Calculated properties

Formula	Symmetry	Functional	Result
tetragonal BaCd$_{2}$ZnSe$_{4}$	#121	hybrid DFT (HSE06)	calculated direct gap E$_{g}$^dir 0.77 eV
tetragonal V$_{2}$H(PO$_{4}$)	#141	r2SCAN+rVV10	calculated direct gap E$_{g}$^dir 1.44 eV
Sr2CaAs4	Fdd2	DFT (r2SCAN)	calculated direct gap E$_{g}$^dir 0.99 eV
hexagonal NbI$_{3}$ (niobium triiodide)	#193	hybrid DFT (HSE06)	calculated direct gap E$_{g}$^dir 1.21 eV; ρ$_{calc}$ 4.27 g/cc